Calculated properties

formula & symmetry & case & functional & remark & result & experiment \\
\hline
HfNb$_2$CN$_2$ & #44 & -1.2% uniaxial strain along [010] & PET-MAD-S 1.6 (machine-learned potential) & - & mean atomic volume 11.2 Å³/atom & - \\
Al$_4$P$_2$AsSb & #6 & - & r2SCAN & - & directionally averaged hole effective mass (harmonic mean) 0.267 m_0; Hill-averaged shear modulus G$_H$ 43.82 GPa; VRH Young's modulus 110.0 GPa; VRH Poisson's ratio 0.256; empirical-model Hv 6.617 GPa & - \\
Sc$_2$GaY$_2$N$_5$ & #139 & +1% uniaxial strain along [100] & PBEsol & - & mean atomic volume 12.4 Å³/atom & - \\
Li$_6$TeO$_6$ & #148 & - & LDA & - & calculated lowest direct bandgap 3.288 eV & - \\
Pb$_2$NbRuO$_6$ & #123 & - & SevenNet-l3i5 (machine-learned potential) & - & compression modulus 162 GPa & - \\
Zn$_2$STe & #156 & -2.25% biaxial strain in the (11-20) plane & PBEsol & - & mean atomic volume 22.9 Å³/atom & - \\
GaP & #166 & - & LDA & - & calculated energy gap 0.69 eV & GaP (phase not stated): band gap 2.3 eV (indirect, approximate) \\
HfZr$_2$TiO$_8$ & #38 & - & MACE-MPA-0 (machine-learned potential) & - & mean atomic volume 11.3 Å³/atom & - \\
NiTiSb & F-43m & on the lattice of NiMnSb & r2SCAN & - & net magnetization 0.00 μ_B/atom & - \\
Ga$_3$AlN$_4$ & #8 & +3% biaxial strain in the (001) plane & PBE0@PBE & - & calculated energy gap 3.51 eV & Al0.25Ga0.75N (alloy, amorphous): optical gap 4.1 eV (film, from transmission cutoff near 300 nm, UV-visible transmission) \\
Si3Ge5 & Pm & - & r2SCAN & - & average of the 4 shortest interatomic distances from the Si site 2.398 Å & - \\
BaPbZrSnO$_6$ & #47 & - & PBE & - & directionally averaged hole effective mass (harmonic mean) 0.604 m_0 & - \\
In$_2$Ga$_2$AsSb$_3$ & #25 & - & PET-OMat-S (machine-learned potential) & - & compression modulus 42 GPa & - \\
ZrAgSi$_2$ & #129 & - & TPSS & - & density of states within about 0.2 eV of the Fermi energy 0.400 states/eV per atom & - \\
Hg$_6$S$_2$Se$_3$Te & #156 & +1% biaxial strain in the (0001) plane & r2SCAN & - & mean atomic volume 29.6 Å³/atom & - \\
W$_2$SSe$_3$ & #156 & - & r2SCAN+D3(BJ) & - & cell length a 3.263 Å; c-axis lattice parameter 12.91 Å; density 8.881 g/cm3; average nearest-neighbor distance 2.488 Å; min. W–1NN distance 2.419 Å; first-shell W bond distance (max.) 2.529 Å & - \\
BiSBr & - & 2D slab & r2SCAN & - & valence band maximum below the vacuum level 7.03 eV & - \\
Au$_2$BrCl & #109 & - & PBE+D3(BJ) & - & softest optical mode frequency at q = 0 (negative if unstable) 28.75 cm^-1; average ε$_∞$ 5.627; directionally averaged long-wavelength refractive index 2.372 & - \\
PdNiGeSi & Pm & - & SevenNet-0 (machine-learned potential) & - & softest optical mode frequency at q = 0 (negative if unstable) 72.74 cm^-1 & - \\
PbS & #225 & on the lattice of PbSe & MS2 & - & calculated lowest direct bandgap 0.790 eV & unstrained PbS (rocksalt, Fm-3m): smallest direct gap 0.41 eV (300 K, direct) \\
tetragonal SiS2 & I-42d & - & r2SCAN+D3(BJ) & - & softest optical mode frequency at q = 0 (negative if unstable) 130.2 cm^-1 & - \\
CuBiTe$_2$ & #115 & - & SevenNet-0 (machine-learned potential) & - & formation energy per atom -0.15 eV atom⁻¹ & CuBiTe2 (phase not stated): formation enthalpy -61.3 kJ/mol (298 K, EMF) \\
WReSSe$_3$ & - & 2D slab & RPBE+SOC & doubtful & E$_{vac}$ − E$_F$ 3.99 eV & - \\
AlCu & #59 & +3.6% biaxial strain in the (010) plane & EAM (force field) & doubtful: it relaxed to a cell whose proportions differ from the given one's by over 8% & softest optical mode frequency at q = 0 (negative if unstable) 113.9 cm^-1 & - \\